Crystal & Space group & System & Method & Ionization energy [eV] \\
\hline
BaMgPF(1 0 1) & No. 129 & 7.8 Å film & DFT-HSE06 & 4.75 \\
Rb$_{2}$HgGeSe$_{4}$(1 0 0) & No. 82 & 3.9 Å film & mBEEF & 5.61 \\